Simulation summary

Co3RuCu2Al6 (I4mm, no. 107) by mBEEF (remark: doubtful: it includes the strain energy of another functional's geometry) => energy of formation -0.61 eV per atom
AuTlSb (Pna21, no. 33) by PET-OMat-S (machine-learned potential) => energy of formation -0.10 eV per atom
MgScIr2Ga2 (P-3m1) by optB88-vdW (remark: doubtful: it includes the strain energy of another functional's geometry) => energy of formation -0.63 eV per atom
ordered CdSe0.5S0.25Te0.25 (Cm, no. 8) by DFT-PBEsol => energy of formation -0.51 eV per atom
Co4PtNi15 (P4/mmm, no. 123) by hybrid DFT (HSE06) (remark: doubtful: it includes the strain energy of another functional's geometry) => energy of formation -0.11 eV per atom
SnPt2STe3Se2 (Cm) by optB88-vdW (remark: doubtful: it includes the strain energy of another functional's geometry) => energy of formation -0.25 eV per atom
Mg4Ag4Bi3Sb (I4mm, no. 107) by MACE-MPA-0 (machine-learned potential) => energy of formation -0.17 eV per atom
TiSiC2 (P-4m2) by DFT (LDA) (remark: doubtful: it includes the strain energy of another functional's geometry) => energy of formation -0.04 eV per atom
Ba2N2At (C2/c, no. 15) by rev-vdW-DF2 (remark: doubtful: it includes the strain energy of another functional's geometry) => energy of formation -1.12 eV per atom
VWIr2 (Imma, no. 74) by hybrid DFT (HSE06) => energy of formation -0.43 eV per atom
HfMn (Fd-3m) by MACE-MPA-0 (machine-learned potential) => energy of formation -0.23 eV per atom
Ti3AuAl2 (P4/mmm, no. 123) by hybrid DFT (HSE06) (remark: doubtful: it includes the strain energy of another functional's geometry) => energy of formation -0.41 eV per atom
Ti2CuAl4 (R3m, no. 160) by DFT-PBEsol => energy of formation -0.11 eV per atom
CoNi3Mn4 (Im-3m, no. 229) by DFT (r2SCAN) => energy of formation -0.31 eV per atom
CaCrMoO6 (Cm) by mBEEF (remark: doubtful: it includes the strain energy of another functional's geometry) => energy of formation -2.41 eV per atom
MnPt4Fe5 (P4/m, no. 83) by DFT-PBEsol => energy of formation -0.13 eV per atom
SrMgGa4 (P-6m2, no. 187) by DFT-PBEsol => energy of formation -0.36 eV per atom
LaRuIrB2 (I-4m2) by PET-OMat-S (machine-learned potential) => energy of formation -0.60 eV per atom
Mo3VTeSSe6 (Pm, no. 6) by r2SCAN+D3(BJ) => energy of formation -0.73 eV per atom
Ag2SiTe3 (Cmc21, no. 36) by SCAN (remark: doubtful: it includes the strain energy of another functional's geometry) => energy of formation -0.05 eV per atom
BaSrHfSe4 (Pm, no. 6) by BEEF-vdW (remark: doubtful: it includes the strain energy of another functional's geometry) => energy of formation -1.72 eV per atom
WCoPt2 (I4/mmm, no. 139) by hybrid DFT (HSE06) (remark: doubtful: it includes the strain energy of another functional's geometry) => energy of formation -0.24 eV per atom
LaIr2GeP (P4/nmm, no. 129) by DFT-PBEsol => energy of formation -0.93 eV per atom
NaSi3Ge3 (Cmc21, no. 36) by DFT (r2SCAN) => energy of formation 0.05 eV per atom
PdAu2Sn3 (R-3c, no. 167) by r2SCAN+SOC (remark: doubtful: it includes the strain energy of another functional's geometry) => energy of formation -0.27 eV per atom
Ga6NP3As2 (Pm, no. 6) by hybrid DFT (HSE06) (remark: doubtful: it includes the strain energy of another functional's geometry) => energy of formation -0.38 eV per atom
RbKSrCr2O8 (R3m, no. 160) by hybrid DFT (HSE06) => energy of formation -2.02 eV per atom
LaInOSe2 (P4/nmm, no. 129) by MACE-MPA-0 (machine-learned potential) => energy of formation -1.87 eV per atom
Sn3PtS8 (R-3m) by rev-vdW-DF2 => energy of formation -0.51 eV per atom
Y6P2As3Sb (C2/m, no. 12) by hybrid DFT (HSE06) => energy of formation -1.73 eV per atom
NaHgPS4 (I-4, no. 82) by PET-OMat-S (machine-learned potential) => energy of formation -0.46 eV per atom
thorium nitride chloride (ThNCl) (P4/nmm, no. 129) by hybrid DFT (HSE06) => energy of formation -2.28 eV per atom